First-principles data

## monoclinic Lu2 Nb1 O8 V1 in C2
r²SCAN results
calculated minimum direct energy gap: 2.973 eV